First-principles data

At the r2SCAN meta-GGA level, amorphous Fe-Cr-B (25 at.% Cr and 23 at.% B, balance Fe) (remark: a learned potential made the glass) shows a density of 7.013 g/cm³, a mean coordination of 12.17, a mean bond length of 2.473 Å and a formation energy of 0.118 eV/atom.

At the r2SCAN+rVV10 level, amorphous As42Se35Te23 (remark: a learned potential made the glass) shows a density of 4.83 g/cm³.

At the r2SCAN+rVV10 level, amorphous In-Sn-Mg-O (cation ratio In:Sn:Mg = 35:35:30) (remark: a learned potential made the glass) shows a density of 5.93 g/cm³.

According to a learned potential, amorphous Te-As-Ga (37 at.% As and 8 at.% Ga, balance Te) has a density of 5.302 g/cm³, a number density of 30.855 atoms/nm³ and a mean coordination of 2.675.